{"compound": "second structure of the Σ13(320) grain boundary in Mo with substitutional S at both the loose site and the tight site", "method": "r2SCAN (our DFT code, relaxing)", "segregation energy per defect [eV]": -2.35, "GB expansion eGB [Å]": 0.908, "specific grain boundary resistance [fΩ m²]": 1.365}
{"compound": "Si jump along O-Si⁴⁺-O around site 8 (Si-O-Si bond angles of 129° and 153°) in Si(110)/SiO₂ interface model A strained by -0.1%", "method": "r2SCAN (CP2K, on a learned potential's structure)", "formation energy (reference: atom in c-Si) [eV]": 3.65, "ΔE of the hop [eV]": 2.39}
{"compound": "Cu Σ5(310) grain boundary with S at interstitial site 1", "method": "LDA (SIESTA, unrelaxed, minimal basis)", "specific grain boundary resistance [fΩ m²]": 0.7732}
{"compound": "+3%-strained Ti(1 ML)/Ir(111) surface with adsorbed oxygen", "method": "r2SCAN (our DFT code)", "adsorption energy E_ads of O at 1/4 monolayer [eV]": -6.86, "adsorption energy E_ads of the O added between 1/4 and 1/2 ML [eV]": -5.77, "adsorption energy E_ads of the O added between 1/2 and 1 ML [eV]": -5.33, "Φ(1/4 ML) − Φ(clean) [eV]": 0.30, "vertical vibrational frequency of oxygen at a coverage of 1/4 monolayer [cm-1]": 498}
{"compound": "Pb migration along the Si⁰–Si³⁺–O path at the Si(001)/SiO₂ interface (model A, entry 5, Si–Si = 2.33 Å, Si–O–Si = 131°)", "method": "PET-MAD (a learned potential)", "formation energy (reference: atom in c-Si) [eV]": 3.06, "ΔE of the hop [eV]": 0.126}
{"compound": "a Σ19(116) grain boundary in Mo, second form, with its roomy atom taken out, in a 2-fold cell", "method": "PET-MAD (a learned potential)", "segregation energy per defect [eV]": -0.519, "grain boundary energy (GBE) [J/m²]": 2.64, "GB expansion eGB [Å]": 0.256}
{"compound": "amorphous Ti₀.₅₀(Si,Ge)0.50 contact to Si₀.₅Ge₀.₅ with Ge replaced by Se at film site 2 (neighbouring atoms 3 Ti, 2 Ge and 1 Si, sample 23)", "method": "PET-MAD (a learned potential, unrelaxed)", "segregation energy ΔE_seg vs. bulk [eV]": -1.28}
{"compound": "substitutional antimony impurity at the amorphous-Ti₀.₅₀Si₀.₅₀-on-Si contact (sample 14, atomic plane 2, Si site 4, first shell of 3 Ti and 3 Si)", "method": "r²SCAN", "excess volume introduced by the dopant [Å³]": 13.5, "residual energy E_res after removing the dopant [eV]": 0.00015, "magnitude of the volume change remaining once the dopant is removed [Å³]": 0.36}